DFT results

Calculations on Sc12C5S (space group C2/m) with r2SCAN meta-GGA yield a mean Bader basin volume (Sc) of 17.1 Å³, a mean Bader basin volume (C) of 19.8 Å³ and a mean Bader basin volume (S) of 24.3 Å³.
With r2SCAN+rVV10, we obtain for SbTeAt (space group C2/m) a field gradient Vzz (At) of -49.6 ×10²¹ V/m² and a field gradient's asymmetry (At) of 0.76.
With r2SCAN meta-GGA, we obtain for Sc4YS6 (space group Cmcm) an absorption of a small sphere in water (400 to 700 nm) of 13 μm²/μm³ and an absorption of a small sphere in water (700 to 1350 nm) of 21 μm²/μm³.
With r2SCAN meta-GGA, we obtain for beta-Al2TiO5 (space group Cmcm) a mean Bader charge (Al) of 2.59 e, a mean Bader charge (Ti) of 2.34 e and a mean Bader charge (O) of -1.51 e.
Calculations on AgCo4Zr (space group F-43m) with r2SCAN meta-GGA yield an interband ε2 (0.5 eV) of 60, an interband ε2 (0.75 eV) of 64, an interband ε2 (1 eV) of 59, an interband ε2 (1.25 eV) of 29, an interband ε2 (1.5 eV) of 37 and an interband ε2 (2 eV) of 21.
Calculations on Zn2Ni3Sr2 (space group C2/m) with r2SCAN meta-GGA yield a states at the Fermi level of 0.55 per eV per atom.
Calculations on olivine lithium manganese(II) phosphate with r2SCAN+U yield a gap slope with pressure of 6.3 meV/GPa, a theoretical gap slope with log volume of -0.57 eV, a theoretical least direct gap slope with log volume of -0.40 eV, a log moment slope with log volume of 0.05 and a hydrostatic bulk modulus of 91.3 GPa.
Calculations on AgCu2Pd5La2 (space group P4/mbm) with r2SCAN meta-GGA yield a colour CIELAB (L*) of 79, a colour CIELAB (a*) of -1, a colour CIELAB (b*) of 6 and a colour CIELAB (C*) of 6.
Calculations on MnMoY2Si2C (space group Cm) with r2SCAN meta-GGA yield a largest spin moment within a sphere of 2.22 μB.
Calculations on Ni17Sc2 (space group R-3m) with r2SCAN meta-GGA yield a states at the Fermi level of 1.09 per eV per atom.
Calculations on K2SnS2O8 (space group R-3m) with r2SCAN meta-GGA yield an electron density of states mass of 2.5 m_e, an effective density of conduction states at 300 K of 9.7e+19 per cm³, a distance to the next conduction band of 0.90 eV, a hole mass of 2.3 m_e, a hole density of states mass of 7.4 m_e and an effective density of valence states at 300 K of 5e+20 per cm³.
Calculations on Ga2Y5Te (space group I4/mcm) with r2SCAN meta-GGA yield a site moments (Ga) of -0.04 μB.